Calculated properties

- MoBr2* → MoBr* + Br* on Mo(110): harmonic transition-state theory on optB88-vdW//rev-vdW-DF2 (remark: the same calculation in rev-vdW-DF2 missed its lab check on barriers; the barrier may be too low, as DFT didn't follow the whole path) log10 k_f(200 °C) in s⁻¹ 9.4, log10 k_f(300 °C) in s⁻¹ 9.9, log10 k_f(400 °C) in s⁻¹ 10.3, log10 of the reverse reaction rate per site in s⁻¹ at unit coverages and 300 °C 9.5
- the reaction RuCp2* + H* → Ru(Cp)* + CpH* on Ru(0001) precovered with 7.5 H per nm², 1.59 nm² cell: harmonic transition-state theory on optB88-vdW//rev-vdW-DF2 (remark: the same calculation in rev-vdW-DF2 missed its lab check on clean surfaces' barriers; the path may rise further; only an estimate, as no saddle converged; may be too fast, as any rise to the separated fragments isn't counted) lg(k_f/s⁻¹) at 200 °C, site-normalised, unit coverages -7.5, lg(k_f/s⁻¹) at 300 °C, site-normalised, unit coverages -3.9, lg(k_f/s⁻¹) at 400 °C, site-normalised, unit coverages -1.4